Simulation summary

According to dielectric-dependent PBE0, the amorphous La0.7Zr0.3ON0.43–4H-SiC interface (remark: a learned potential made the glass) has a computed insulator gap of 3.69 eV. At the r2SCAN+rVV10 with HSE06 band edges level, 1L-Ca(OH)2/1L-PtTeSe shows an electron barrier from the lower sheet into the upper of 3.40 eV. At the r2SCAN+rVV10 level, orthorhombic PdSe2 (001) grown on tetragonal AlInAs2 (001) [zincblende (100)] shows a work of separation of 0.630 J/m², a shortest distance across of 2.80 Å and an interface dipole of 0.00116 eV. According to r2SCAN+rVV10 with HSE06 band edges, the tetragonal TaMoN (001)/cubic TbNiSb (110) contact, coincidence cell 3 (remark: this method failed a lab check: a barrier's change between two metals on one substrate; 4f levels left out) has an electron barrier of 0.145 eV and a hole barrier of 0.303 eV.